{"formula": "rutile tin(IV) oxide", "xc": "rigid-ion Morse (force field)", "energy relative to the Pbcn structure [meV/atom]": -21.98}
{"formula": "anatase-type ZrO2", "sg": "I41/amd", "xc": "PBEsol", "energy relative to the Pbcn structure [meV/atom]": -1.65}